[r2SCAN+rVV10] AlEt3 adsorbed on Ir(111), with a quarter layer of O in fcc hollows (2×2), coverage 0.98 per nm², intact (remark: at best metastable, as a reacted form is lower in r2SCAN+rVV10): deformation energy of the surface = 0.16 eV, deformation energy of the adsorbate = 0.69 eV, interaction energy of the deformed adsorbate and surface = -3.24 eV, nonlocal dispersion term of the adsorption energy = -0.88 eV